First-principles data

[harmonic transition-state theory on optB88-vdW//rev-vdW-DF2] CO(ad) → C(ad) + O(ad) on Ru(0001) (CO precoverage: 9.8 nm⁻²), simulation cell of 1.02 nm² in the surface plane (remark: the same calculation in rev-vdW-DF2 missed its lab check on clean surfaces' barriers): log₁₀ of the forward rate constant kf (s⁻¹) at 200 °C = -14.1, log₁₀ of the forward rate constant kf (s⁻¹) at 300 °C = -9.5, log₁₀ of the forward rate constant kf (s⁻¹) at 400 °C = -6.2, log10(k_rev/s⁻¹) at 300 °C, per site at unit coverages = -4.1, log10 of the reactive sticking coefficient at 300 °C, neglecting site blocking by the layer = -11.4
[r²SCAN+rVV10] clean monoclinic ZrO2(-111) surface, Si atom (in F3Si; bonded to 3 F, and to O of the surface) of reacted SiF4 (split into F3Si (on O and Zr) and F (on Zr)), adsorbate coverage of 0.75 per nm² (remark: other products may be lower): distance from Si to its nearest bonded F neighbour = 1.56 Å, d_max(Si–F) = 1.61 Å, interatomic distance of the Si-O bond (adsorbate to substrate) = 1.59 Å, height above the topmost non-hydrogen atom of the adsorbate-free surface = 1.4 Å
[HSE06 on r²SCAN geometries] a-InGaZnO4, O atom (bonded to 2 Ga and 2 Zn at 1.84 to 2.29 Å), defect-free, melt-quenched sample 6 (remark: such values missed their lab check; a learned potential made the glass): electric quadrupole coupling constant C_Q of the O-17 nucleus = -2.97 MHz
[RPBE] CF adsorbed at the bare (100) facet of TiN, coverage 0.86 per nm², reacted: split into C (on N and Ti) and F (on Ti), 1 C-F bond opened (remark: the same calculation in r2SCAN+rVV10 missed its lab check; other products may be lower): E_ads for reactive adsorption from the gas phase (negative if exothermic) = -4.25 eV
[scalar-relativistic ωB97M-V] Li–Fe pair (neutral atoms, isolated), ΔE = E_pair − ΣE_atom, lowest electronic state identified (remark: not checked against measurements): energy relative to the separated atoms at R = 1.3 Å = 3.884 eV, energy relative to the separated atoms at R = 1.4 Å = 2.566 eV, energy relative to the separated atoms at R = 1.5 Å = 1.624 eV, energy relative to the separated atoms at R = 1.6 Å = 0.926 eV, energy relative to the separated atoms at R = 1.8 Å = 0.016 eV, energy relative to the separated atoms at R = 2 Å = -0.455 eV
[r²SCAN] amorphous indium gallium zinc oxide with an atomic ratio of In:Ga:Zn = 2:1:1, 12 O atoms (those within 4 Å of the defect) at interstitial H (charge -1; as H on metal; nearest metals Ga at 1.8 Å, In at 2.0 Å, Zn at 2.5 Å, In at 3.1 Å and Ga at 3.2 Å) (remark: not checked against measurements; a learned potential made the glass; usually not the lowest form at this charge; without the cell's charged background, about 0.2 eV higher per unit of positive charge): average defect-induced change in the initial-state O 1s binding energy of the same atoms = -0.05 eV
[ωB97X-D3(BJ)] gaseous Si(OtBu)3⁻, singlet, anion of: tris(tert-butoxo)silicon: charge on the Si atom from Hirshfeld population analysis (HPA) = 0.07 e, least positive Hirshfeld charge on one tert-butoxo ligand = -0.37 e, most positive Hirshfeld charge on one tert-butoxo ligand = -0.35 e
[PBEsol ΔSCF on r²SCAN+rVV10 geometries] a-Al2O3 with OH coverage of 7.2 nm⁻², surface O atom (bonded to H and Al, and to Ti of the adsorbate; 0.7 Å below the adsorbate-free surface's top heavy atom) beside intact adsorbed TiBr4, adsorbate coverage of 0.90 per nm² (remark: its lab check passed, but had no case like this; one small patch, and a learned potential made the glass; the surface is metastable, as it has a lower form; partly dissociated, with a bond stretched by over 18%; a bond of the surface opens): O 1s core-electron binding energy (CEBE) from the adsorbate-free substrate's vacuum level on a scale anchored to one measured line = 536.81 eV, XPS chemical shift of O 1s from the substrate component = 0.77 eV
[detailed balance with unit sticking on r²SCAN+rVV10//rev-vdW-DF2] CH3(ads) on Al-terminated CuAl2(001), θ phase (remark: the same calculation in rev-vdW-DF2 missed its lab check on binding energies): base-10 logarithm of the desorption rate constant in s⁻¹ at 200 °C = -5.8, base-10 logarithm of the desorption rate constant in s⁻¹ at 300 °C = -2.1, base-10 logarithm of the desorption rate constant in s⁻¹ at 400 °C = 0.4
[r²SCAN+rVV10] hydrogen-passivated Si0.5Ge0.5(100)-2×1 surface with a single H bonded to every dimer atom, etch step (*Ge)(*GeH)(*Si)SiH + H(g) → (*Ge)(*GeH)SiH2 + *Si• (H• breaking the Si-Si back bond), at a site with one Si that starts bonded to H at 1.49, Si at 2.36, Ge at 2.40 and Ge at 2.45 Å, whose 2.36 Å bond breaks, 1.22 nm² cell (remark: one random arrangement of the alloy): outward dipole moment of the cell with the products adsorbed, relative to the unreacted surface = -0.03 e Å
[GGA-PBEsol] niobium, vacancy-assisted diffusion of substitutional Mn on Nb sites, path: the lowest for long-range travel (remark: an unconfirmed saddle): migration barrier = 1.40 eV
[CCSD(T)//ωB97X-D3(BJ)] electron-induced cleavage of a free Al(NH2)2 molecule into neutral Al(NH2), the NH2⁺ fragment ion and 2 outgoing electrons (remark: not checked against measurements): thermochemical onset at 0 K = 13.75 eV